First-principles data

Task: estimate the HSE06 ΔSCF on r²SCAN+rVV10 geometries result for a Sb atom (in C6H18ClSb2Si2; bonded to 2 Si and Sb) of the adsorbed product of the step O-SbCl2* + Sb(SiMe3)3 → O-SbCl(Sb(SiMe3)2)* + SiMe3Cl (earlier: SbCl3 binds at O-H and loses Cl as HCl) on (101)-oriented α-cristobalite SiO2 with a single-silanol surface concentration of 4.9 × 10¹⁴ cm⁻² (at a coverage of 0.61/nm²) (remark: not checked against measurements; the product may have lower forms; less sure, as electrons probably drifted into a level that the hole pulls down).
Answer: core-level Sb 3d5/2 binding-energy shift (relative to Sb bonded to 3 Si in gaseous Sb(SiMe3)3) 0.32 eV